DFT results

rev-vdW-DF2 run on clean Ta(110) single-crystal surface, ordered monolayer of the carboxylic acid C7H5F9O2 (R-COOH → RCOO* + ½ H2, R = 1H,1H,2H,2H-perfluorohexyl), 1-molecule cell, 2.61 molecules/nm² (remark: not checked against measurements; a carboxylate has bent over, and binds through its carbon too) finished: reaction energy per molecule relative to the uncoated surface and gas-phase molecules (negative = favorable) = -3.85 eV, energy change per unit area on reaction of the gas with the uncoated surface (negative if energy is released) = -10.0 eV/nm²
r²SCAN run on Mn-substituted InGaZnO4 (R3m, 11.1% of the Zn sublattice, 1.4×10²¹ cm⁻³), periodically doped crystal, Ga and Zn segregated by layer, neutral dopants, cell held at the pristine r2SCAN size and shape, no spin-orbit interaction (remark: not checked against measurements; the valence band edge is ill-defined) finished: doping-induced shift of the lowest level of the split valence band edge (majority spin) = -0.195 eV, spectral wt. (lowest VB-edge sublevel, maj. spin) = 62 %, doping-induced shift of the second-lowest level of the split valence band edge (majority spin) = 1.252 eV, share of the valence-band-edge spectral weight in its second-lowest split component (majority spin) = 28 %